Calculated properties

LDA (VWN) predicts that NbAlC2 (P3m1) has a density of states within about 0.2 eV of the Fermi energy of 0.165 states/eV per atom and an avg. Fermi velocity vF of 4.097 10⁵ m/s.
LDA+SOC predicts that PdAg2Cu3Sn2 (Pm) (-2.4% [100] uniaxial strain) has a density of states within about 0.2 eV of the Fermi energy of 0.327 states/eV per atom.
PBE predicts that ZrNb7 (P2/m) (-1.5% biaxial strain parallel to (100)) has a density of states within about 0.2 eV of the Fermi energy of 1.493 states/eV per atom.
rev-vdW-DF2 predicts that ZrMoS4 (P2/m) (pressure: 2 GPa) has a density of states within about 0.2 eV of the Fermi energy of 0.590 states/eV per atom.
PBEsol predicts that NbFeCoSi (F-43m) has a density of states within about 0.2 eV of the Fermi energy of 0.317 states/eV per atom, an avg. Fermi velocity vF of 2.589 10⁵ m/s, a spin polarisation of the electronic states near the Fermi level of 84.16 % and a largest atomic spin magnetic moment of 1.090 μ_B.
r2SCAN predicts that rock-salt SiC (Fm-3m) has a density of states within about 0.2 eV of the Fermi energy of 0.141 states/eV per atom.
r2SCAN predicts that CoHfF6 (Fm-3m) (remark: doubtful: the run may have ended in a false, metastable or unconverged electronic or spin state) has a density of states within about 0.2 eV of the Fermi energy of 0.976 states/eV per atom.
PBEsol predicts that Ti2HfCN2 (I4mm) (+1.2% biaxial strain parallel to (001)) has a density of states within about 0.2 eV of the Fermi energy of 0.338 states/eV per atom, a strain energy per atom of 5.933 meV/atom and a mean in-plane normal stress in the tension-positive convention of 7.719 GPa.
rSCAN predicts that FeCoPt2 (Cmmm) has a density of states within about 0.2 eV of the Fermi energy of 0.639 states/eV per atom, an avg. Fermi velocity vF of 4.439 10⁵ m/s, a spin polarisation of the electronic states near the Fermi level of -56.07 % and a largest atomic spin magnetic moment of 3.304 μ_B.
r2SCAN predicts that YFe2B2 (I4/mmm) has a density of states within about 0.2 eV of the Fermi energy of 0.492 states/eV per atom, a spin polarisation of the electronic states near the Fermi level of -44.28 % and a largest atomic spin magnetic moment of 1.090 μ_B.
AM05 gives FeMn2SnO6 (R3) (remark: not the ground state) a density of states within about 0.2 eV of the Fermi energy of 0.750 states/eV per atom, a spin polarisation of the electronic states near the Fermi level of -64.98 % and a largest atomic spin magnetic moment of 4.358 μ_B.
PBEsol gives Sc2Ga2As3N (I4/mmm) (at the lattice parameters of Sc2In2As3N) a density of states within about 0.2 eV of the Fermi energy of 0.214 states/eV per atom.
optB88-vdW gives TaNbS5 (Amm2) (pressure: 1.5 GPa) a density of states within about 0.2 eV of the Fermi energy of 0.593 states/eV per atom.
PW91 gives Sb2GaAs3 (P3m1) (on the lattice of In2GaAs3) a density of states within about 0.2 eV of the Fermi energy of 0.405 states/eV per atom.
optB88-vdW predicts that ZnRh (Pm-3m) has a density of states within about 0.2 eV of the Fermi energy of 0.737 states/eV per atom and an avg. Fermi velocity vF of 4.950 10⁵ m/s.
WC predicts that alpha-Sn (Fd-3m) (pressure: 3 GPa) has a density of states within about 0.2 eV of the Fermi energy of 0.044 states/eV per atom.
PBE predicts that an isolated sheet of TiZrNTe2 (both in-plane lattice constants changed by +0.75%) has a density of states within about 0.2 eV of the Fermi energy of 0.382 states/eV per atom, a strain energy per atom of 1.626 meV/atom and an average in-plane stress (tensile positive) of 1.534 N/m.
PBEsol predicts that an isolated sheet of PdNb2S3Se3 has a density of states within about 0.2 eV of the Fermi energy of 0.200 states/eV per atom.
PBEsol gives a sheet of TiSiTe a density of states within about 0.2 eV of the Fermi energy of 0.406 states/eV per atom.
PBEsol gives Hf2Ti2CrN5 (I4mm) a density of states within about 0.2 eV of the Fermi energy of 0.372 states/eV per atom, a spin polarisation of the electronic states near the Fermi level of -12.92 % and a largest atomic spin magnetic moment of 2.324 μ_B.
LDA predicts that W2Ag (P-3m1) has a density of states within about 0.2 eV of the Fermi energy of 0.650 states/eV per atom and an avg. Fermi velocity vF of 4.696 10⁵ m/s.
PBE gives Cu3CSe (Pmmm) (+1.5% [100] uniaxial strain) a density of states within about 0.2 eV of the Fermi energy of 0.813 states/eV per atom, a strain energy per atom of 0.813 meV/atom and a stress along the uniaxial loading direction (positive for tension) of 1.053 GPa.
LDA gives hexagonal YSi2 a density of states within about 0.2 eV of the Fermi energy of 0.612 states/eV per atom and an avg. Fermi velocity vF of 6.656 10⁵ m/s.
rVV10 gives AuAlBr4 (R-3m) a density of states within about 0.2 eV of the Fermi energy of 1.011 states/eV per atom.
r2SCAN predicts that ordered Hf0.6Zr0.4N (R-3m) (pressure: 12 GPa) has a density of states within about 0.2 eV of the Fermi energy of 0.305 states/eV per atom.
LDA gives NbMoN2 (P-3m1) (pressure: 5 GPa) a density of states within about 0.2 eV of the Fermi energy of 0.396 states/eV per atom and an avg. Fermi velocity vF of 6.070 10⁵ m/s.
PBEsol predicts that YGa3 (Pm-3m) (on the lattice of YAl3) has a density of states within about 0.2 eV of the Fermi energy of 0.439 states/eV per atom, a Hill-averaged shear modulus GH of 43.27 GPa, an isotropic Young's modulus in the Voigt–Reuss–Hill (VRH) scheme of 108.5 GPa, an elastic constant C11 of 130.5 GPa, an elastic constant C12 of 45.08 GPa and an elastic constant C44 of 43.66 GPa.
PBE gives Nb5C2N3 (Immm) a density of states within about 0.2 eV of the Fermi energy of 0.416 states/eV per atom.
LDA predicts that NiSi2 (Fm-3m) (+1.5% shear strain between [001] and [110]) has a density of states within about 0.2 eV of the Fermi energy of 0.290 states/eV per atom, an avg. Fermi velocity vF of 6.526 10⁵ m/s, a strain energy per atom of 0.696 meV/atom and a shear stress of 1.255 GPa.
PBE predicts that RhCu (R-3m) has a density of states within about 0.2 eV of the Fermi energy of 1.403 states/eV per atom and an avg. Fermi velocity vF of 3.260 10⁵ m/s.
PBEsol predicts that NiHg4 (Im-3m) has a density of states within about 0.2 eV of the Fermi energy of 0.252 states/eV per atom.
PBEsol+U gives RuV3O6 (R3m) a density of states within about 0.2 eV of the Fermi energy of 0.517 states/eV per atom.